First-principles data

- orthorhombic Gd₂CuO₄ in Cmce, No. 64: r²SCAN elastic constant (C11) 211 GPa, elastic constant (C12) 46.9 GPa, elastic constant (C13) 49.2 GPa, elastic constant (C22) 341 GPa, elastic constant (C23) 77.0 GPa, elastic constant (C33) 345 GPa
- monoclinic La₆AsP₃Se₂ in C2/m, No. 12: r2SCAN+rVV10 elastic constant (C44) 75.4 GPa, elastic constant (C55) 38.1 GPa, elastic constant (C66) 33.2 GPa, elastic constant (C15) 19.5 GPa, elastic constant (C25) -10.6 GPa, elastic constant (C35) -8.4 GPa
- cubic TiNiCuGa in F4̄3m, No. 216: r²SCAN elastic constant (C11) 197 GPa, elastic constant (C12) 155 GPa, elastic constant (C44) 107 GPa
- hodgkinsonite (Zn₂MnSiO₄(OH)₂): r2SCAN+U elastic constant (C46) 6.9 GPa
- triclinic FeVO₄: r2SCAN+U elastic constant (C45) -0.1 GPa, elastic constant (C46) -1.7 GPa, elastic constant (C56) -4.9 GPa
- orthorhombic BaCaZr₂O₆ in Cmmm, No. 65: r²SCAN elastic constant (C44) 93.9 GPa, elastic constant (C55) 78.0 GPa, elastic constant (C66) 81.1 GPa
- orthorhombic YZn₄Si₂ in Cmmm, No. 65: r²SCAN (remark: elastically unstable) elastic constant (C11) 187 GPa, elastic constant (C12) 54.8 GPa, elastic constant (C13) 42.8 GPa, elastic constant (C22) 177 GPa, elastic constant (C23) 53.1 GPa, elastic constant (C33) 181 GPa
- hexagonal Pd₆Zn₂P in P6̄2m, No. 189: r²SCAN elastic constant (C11) 203 GPa, elastic constant (C12) 140 GPa, elastic constant (C13) 160 GPa, elastic constant (C33) 154 GPa, elastic constant (C44) 73.1 GPa
- Ca3RhGa3 in C2/m: r²SCAN elastic constant (C11) 66.1 GPa, elastic constant (C12) 46.0 GPa, elastic constant (C13) 23.8 GPa, elastic constant (C22) 70.1 GPa, elastic constant (C23) 39.8 GPa, elastic constant (C33) 109 GPa
- tetragonal Ta₄GaAl in P4/mcc, No. 124: r²SCAN elastic constant (C11) 316 GPa, elastic constant (C12) 155 GPa, elastic constant (C13) 117 GPa, elastic constant (C33) 361 GPa, elastic constant (C44) 155 GPa, elastic constant (C66) 126 GPa
- Ag2MgAsSe4 in I-4: r2SCAN+rVV10 (remark: elastically unstable) elastic constant (C16) -3.0 GPa
- monoclinic C₈H₂O₄Cl₄ in P2₁/c, No. 14: r2SCAN+rVV10 elastic constant (C46) -6.4 GPa